Computed values

According to HSE06+D3, GaH₂NTe₄ (#1) has a formation energy of -0.26 eV/atom.
According to r²SCAN+rVV10, AuH₂P (#76) has a formation energy of -0.05 eV/atom.